Simulation summary

r²SCAN+rVV10 run on a-SiO₂ with an OH site density of 4.1 sites/nm², reaction O-[C3H9Si]* + HfCp(OMe)3 → O-Hf(C5H5)(OMe)2* + [C3H9Si]OMe (HfCp(OMe)3 = (cyclopentadienyl)trimethoxohafnium) at a full inhibitor layer of (dimethylamino)trimethylsilane (bound by SiMe3(NMe2) + H* → SiC3H9* + C2H7N; 2.8 per nm²), less one molecule per cell,, slab cell with a surface area of 1.45 nm² (remark: not checked against measurements; one patch of a glass that a learned potential made; the slab has a lower form) finished: final-state energy with products adsorbed, relative to reactants at infinite separation = -0.14 eV
LAK on r²SCAN geometries run on amorphous 10:1:1 indium-gallium-zinc oxide, In atom (bonded to 5 O; 2.64 Å from the defect) at an O vacancy (charge +2; the missing O was bonded to 4 In; nearest metals In at 2.2 Å, In at 2.5 Å, In at 2.6 Å, In at 2.6 Å and In at 3.7 Å) (remark: such values missed their lab check, which had only other elements; a learned potential made the glass; the sign means little, as η is near 1) finished: C_Q(¹¹⁵In) = -237 MHz
transition-state theory on ωB97M-V//PBE0-D3(BJ) with Lindemann falloff run on gas-phase reaction Ti(CH3CH(CH3)O)4 → Ti(CH3CH(CH2)O)(CH3CH(CH3)O)2 + CH3CH(CH3)OH (remark: this method missed its lab check on main-group rates; the saddle lies below the separated products) finished: log10 of the rate coefficient in s⁻¹ at 300 °C with N₂ as bath gas at 100 Pa = -6.5
PBEsol on r²SCAN+rVV10 geometries run on freestanding ZrO₂ membrane with (101) faces and 8 cation layers, derived from the polar oIII polymorph (Pca2_1), polar along c, each face carrying 1 H₂O per 37 Å² cell, with 1 H⁺ fewer on the positive face and 1 more on the negative face (remark: not checked against measurements; sensitive to the arrangement of H) finished: vacuum level difference between the polar faces (positive minus negative) = -0.39 eV
RPBE run on Au_3 cluster on the clean Ti-terminated TiN(111) surface, lowest-energy structure found, unreacted with the surface (remark: the same calculation in r2SCAN+rVV10 missed its lab check; the program warned about an electronic state; the slab's magnetism may be an artefact) finished: average adatom–adatom binding energy per atom of the cluster, isolated-adatom reference (positive = attractive) = -0.03 eV, detachment energy of one atom to an isolated adatom = -0.08 eV
GGA-PBEsol run on D019 MoRh3 [P63/mmc] (remark: not checked against measurements) finished: G/A (ballistic) across (0001) = 0.861 ×10¹⁵ S/m², G/A (ballistic) across (10-10) = 0.766 ×10¹⁵ S/m², G/A (ballistic) across (11-20) = 0.772 ×10¹⁵ S/m², G/A (ballistic) across (10-11) = 0.893 ×10¹⁵ S/m², average Sharvin conductance per unit area over all plane orientations = 0.847 ×10¹⁵ S/m²
RPBE run on Cu at the coincidence interface of Ir(111) with β-Si3N4(0001), one solute atom per 1.60 nm², matched at 25:3 surface cells, rotated by 30°, Si3N4 strained by 3.2% and 3.2% (remark: the same calculation in r2SCAN missed its lab check; an idealized interface, with no sites tried inside the Si3N4) finished: change in Griffith work of interfacial separation per solute atom (Rice-Wang, negative if embrittling), solute on the iridium fracture surface = 0.53 eV
RPBE ΔSCF on r²SCAN+rVV10 geometries run on bare W(110), surface W atom (bonded to 10 W, and to 2 C of the adsorbate; level with the adsorbate-free surface's top heavy atom; one of 2 alike) beside intact adsorbed pyrrole, coverage 0.88 per nm² (remark: its lab check passed, but had no case like this) finished: W 4f7/2 XPS peak position on a Fermi-referenced binding-energy scale calibrated with one measured line = 31.02 eV, W 4f7/2 chemical shift referenced to the substrate's own W 4f7/2 line = -0.38 eV
PBE0-D3(BJ) run on gas-phase reaction NbF4(NH2) → NbF4 + NH2 (remark: not checked against measurements) finished: BDE_298 = 336.5 kJ mol⁻¹, reaction entropy change at 298 K, 1 bar = 168 J/(mol K)
r²SCAN+rVV10 run on polar orthorhombic (Pca21) HfO2 with Al on 12.5% of the cation sites and Ta on 12.5% of the cation sites, stress-free, one quasi-random Hf24Al4Ta4O64 cell finished: mean Born dynamical charge of Al = 3.37 e, mean Born dynamical charge of Hf = 5.20 e, mean Born dynamical charge of Ta = 6.10 e, mean Born dynamical charge of O = -2.54 e
rev-vdW-DF2 run on HfCp adsorbed on Hf/N-terminated HfN(100) (remark: the program warned about an electronic state) finished: net atoms-in-molecules (AIM) charge of the adsorbate = 0.23 e, ΔΦ upon adsorption (1 adsorbate per 1.03 nm²) = 0.59 eV, highest unscaled harmonic adsorbate frequency ω_max = 3153 cm⁻¹
ωB97M-V//ωB97X-D3(BJ) run on gas-phase ion-pair dissociation e⁻ + ZrHF → ZrH⁺ + F⁻ + e⁻ (remark: not checked against measurements) finished: thermochemical onset at 0 K = 9.88 eV
r²SCAN+rVV10 run on tetragonal (P42/nmc) ZrO₂:Cr with Cr at a cation-site fraction of 12.5% and compensating V_O at an O-site fraction of 3.12%, zero stress, one Zr₂₈Cr₄O₆₂ special quasirandom structure (SQS) (remark: the tetragonal cell is distorted, and is tetragonal only on average) finished: mean Born dynamical charge of Cr = 3.35 e, mean Born dynamical charge of Zr = 5.36 e, mean Born dynamical charge of O = -2.63 e
B2GP-PLYP-D3(BJ)//ωB97X-D3(BJ) run on gas-phase dissociative ionization e⁻ + MgH(iPr) → Mg(iPr)⁺ + H + 2 e⁻ (remark: not checked against measurements) finished: thermochemical onset at 0 K = 9.03 eV
r²SCAN+rVV10 run on hydroxylated bixbyite In₂O₃(111) [3.4 bridging OH nm⁻², 2.3 OH nm⁻² → Br], removal of one surface atom as InBr3(g), A = 1.78 nm² per surface cell (remark: not checked against measurements; an upper bound) finished: E_rem, lowest value among the sites found, any ligands sourced from the surface = 8.58 eV
r²SCAN run on a-Ga-Zn-O (cation ratio Ga:Zn = 1:1), O atom (bonded to 2 Ga and 2 Zn; 3.87 Å from the defect) at an O vacancy holding two H (charge +2; as one H on metal and a hydroxyl; the missing O was bonded to 2 Ga and 2 Zn; nearest metals Ga at 1.8 Å, Zn at 2.6 Å, Zn at 2.9 Å, Ga at 3.0 Å and Zn at 3.1 Å) (remark: such values missed their lab check; a learned potential made the glass) finished: nuclear quadrupole coupling constant C_Q of ¹⁷O = -2.16 MHz, EFG tensor asymmetry = 0.75
r²SCAN run on amorphous In-Ga-Zn oxide (In:Ga:Zn = 1:1:2), Ga atom (with a share of the trapped electrons; neighbours O at 1.83, 1.85 and 1.87 Å; nearest metal Ga at 2.56 Å; 1.56 Å from the defect) at an O vacancy (charge 0; the missing O was bonded to 1 In and 2 Ga; nearest metals Ga at 1.5 Å, Ga at 1.6 Å, In at 2.3 Å, Zn at 3.1 Å and Ga at 3.4 Å) (remark: a learned potential made the glass) finished: defect-induced increase in the s-electron population of the atom's sphere = 0.06
scalar-relativistic LDA run on an isolated pair of neutral Ne and Fe atoms, lowest electronic state found, relative to the separate atoms (remark: not checked against measurements) finished: pair interaction energy at an interatomic distance of 0.15 Å = 9002.6 eV, pair interaction energy at an interatomic distance of 0.2 Å = 5111.2 eV, pair interaction energy at an interatomic distance of 0.25 Å = 3189.4 eV, pair interaction energy at an interatomic distance of 0.3 Å = 2144.5 eV, pair interaction energy at an interatomic distance of 0.35 Å = 1491.9 eV, pair interaction energy at an interatomic distance of 0.4 Å = 1024.2 eV
ωB97M-V//ωB97X-D3(BJ) run on gas-phase dissociation Ru(MeCp)(dmpd) → Ru(MeCp) + dmpd, dmpd: 2,4-dimethylpentadienyl (remark: not checked against measurements) finished: BDE(0 K) = 5.13 eV
RPBE//rev-vdW-DF2 run on the reaction Ru(EtCp)2(g) + Al(C2H5)3(g) → RuAl(s) + 2 cyclo[C(CHCH3)CHCHCHCH](g) + 3/2 C2H4(g) + 3/2 C2H6(g) + H2(g) (remark: this method missed its lab check, putting depositions too far uphill) finished: reaction energy from total electronic energies = 0.72 eV, Gibbs free energy of reaction at 200 °C and 1 bar partial pressure of each gas = -2.42 eV, Gibbs free energy of reaction at 300 °C and 1 bar partial pressure of each gas = -2.99 eV, Gibbs free energy of reaction at 400 °C and 1 bar partial pressure of each gas = -3.56 eV
LAK on r²SCAN geometries run on amorphous In-Ga-Zn oxide (In:Ga:Zn = 4:2:3), O atom (bonded to 2 Ga and 2 Zn; 2.71 Å from the defect) at an O vacancy holding one H (charge -1; as H on metal; the missing O was bonded to 2 In and 2 Zn; nearest metals In at 2.1 Å, Zn at 2.2 Å, Zn at 2.3 Å, In at 2.4 Å and In at 2.8 Å) (remark: such values missed their lab check; a learned potential made the glass; it may ionize in a larger cell; metals trap two of the electrons, and in HSE06 such forms are almost never as stable as charge +1) finished: nuclear quadrupole coupling constant C_Q of ¹⁷O = -2.90 MHz
transition-state theory on HSE06-D3(BJ)//r²SCAN+rVV10 run on Si₀.₅Ge₀.₅(100)-(2×1):Cl (one Cl per dimer atom), etch step (*Si)GeCl3 → *SiCl + GeCl2(g) (GeCl2 leaving; once the site has reacted with 2 HCl), initial-state bond distances at the Ge site: 2.15, 2.16 and 2.16 Å to Cl, 2.45 Å to Si, with two of these bonds (2.16, 2.45 Å) breaking, surface cell of 1.22 nm² (remark: r2SCAN+rVV10 missed its lab check on barriers; includes the strain of a crowded layer; one random arrangement of the alloy) finished: log₁₀ k at 25 °C (barrier crossing, k in s⁻¹) = -2.4, log₁₀ k at 250 °C (barrier crossing, k in s⁻¹) = 4.2, log₁₀ k at 600 °C (barrier crossing, k in s⁻¹) = 7.7
DD-PBE0 on HSE06 geometries run on monoclinic HfO₂, Co substitutional on Hf (CoHf), charge -1, spin 2, about C1 symmetry, nucleus: Co with 5 O at 1.92 to 2.26 Å, part of the defect and with the most spin (remark: transition-metal guests' couplings missed their lab check; the orbital term is left out, and may be large) finished: ⁵⁹Co isotropic hyperfine parameter a = -166 MHz, ⁵⁹Co dipolar hyperfine term A_dip (A∥ = A_iso + 2A_dip) = 41.8 MHz
RPBE + transition-state theory with r²SCAN vibrations run on Si vacancy on Si-terminated fluorite NiSi2(311), most stable bulk-truncated termination (remark: the same calculation in r2SCAN missed its lab check on pure metals' adatoms; a lower form of the defect may exist; this ideal face wouldn't be stable in equilibrium) finished: log10[Dd (cm²/s)] along [0-11] at T = 300 °C = -7.9
RPBE//rev-vdW-DF2 run on an adlayer of (CH3)3CN on Mo/N-terminated β-Mo2N(001), 1.08 nm² cell (remark: not checked against measurements; a forced packing, past saturation) finished: average formation energy ΔE_form per adsorbed species at 4.6 adsorbates/nm², with gaseous CH₄, NH₃ and H₂ as references = 4.93 eV, average formation energy ΔE_form per adsorbed species at 5.6 adsorbates/nm², with gaseous CH₄, NH₃ and H₂ as references = 5.96 eV
RPBE run on pseudomorphic Pt film on Ir(100) (remark: the same calculation in r2SCAN+rVV10 missed its lab check on wetting) finished: wetting energy per atom for monolayer 1 (relative to unstrained bulk metal, negative if wetting is favorable) = -0.50 eV, incremental formation energy per atom of layer 2 vs. unstrained bulk metal = 0.03 eV, incremental formation energy per atom of layer 3 vs. unstrained bulk metal = 0.07 eV, change in surface energy on adding the first monolayer, relative to the bulk metal = -1.07 J/m^2, monolayer binding energy per adatom, relative to atoms in vacuum, for the first ML (> 0 if bound) = 5.33 eV, ΔE_bury per atom (first ML beneath one substrate layer) = 0.81 eV
rev-vdW-DF2 run on O2 adsorbed on Ir(111) precovered with 1.9 (EtCp) per nm², 1.61 nm² cell finished: net atoms-in-molecules (AIM) charge of the adsorbate = -0.80 e, work function change upon adsorption, ΔΦ = 0.26 eV, highest unscaled harmonic adsorbate frequency ω_max = 647 cm⁻¹
r²SCAN+rVV10 run on Ce-doped polar orthorhombic Hf₀.₅Zr₀.₅O₂ (Pca2₁) with Ce on 6.25% of cation sites, film orientation (001), +2% biaxial strain, single quasi-random Hf₁₅Zr₁₅Ce₂O₆₄ supercell, lowest unconstrained path located for switching 32 formula units finished: transition-state volume per cation = 35.18 Å3, computed E_gap (at the transition state) = 2.34 eV
HSE run on vanadium on Zr's site in free-standing monolayer 1T-ZrSe2 finished: lowest-energy charge state for a mid-gap Fermi level = -1 e, maximum stable charge state = 0.00 e, most negative stable charge state = -1 e
PW6B95-D3(BJ)//ωB97X-D3(BJ) run on ligand-exchange reaction Ir(acac)(CO)₂ + SiCl₄ → IrCl(CO)₂ + SiCl₃OC(CH₃)(CHC(CH₃)(O)) in the gas phase, acac: acetylacetonate (remark: not checked against measurements) finished: TS enthalpy at 298 K relative to separated reactants (singlet pathway, step 1 of 2) = 88.2 kJ mol⁻¹
DD-PBE0 on r²SCAN geometries run on an extra Al atom in amorphous La2Si2O7, Fermi level at mid-gap (remark: not checked against measurements; a learned potential made the glass) finished: thermodynamically stable charge state = 3 e
ωB97M-V/C-PCM//B3LYP-D4 run on aqueous-phase Zn–O bond scission by HCl in the Zn(OH)(H₂O)₂–OZn(OH)(H₂O)₂ cluster model of In-, Ga-, Zn- or Sn-based oxides (IGZO, ITO, etc.), pathway with the new ligand coordinating to the metal first, 3 additional explicit waters, preformed etchant complex at 1 mol/L (remark: this method missed its lab check; includes the metal's uptake of water; the metal may hold too few waters; forms with a further bridge, which can be much lower, were left out) finished: complexation free energy at 25 °C (reactant complex minus separated reactants) = -76.9 kJ mol⁻¹, free energy of TS1 (forming Zn-Cl, breaking Zn-O) relative to isolated reactants at 25 °C = -68.2 kJ mol⁻¹, ΔG(separated reactants → intermediate) at 25 °C, with the bond still intact and a new ligand other than water on the metal = -109.4 kJ mol⁻¹, Gibbs energy of the second transition state relative to the separated reactants (Zn-O forms and Zn-O breaks, 25 °C) = -66.2 kJ/mol, G(product complex) − G(separated reactants) at 25 °C = -89.6 kJ mol⁻¹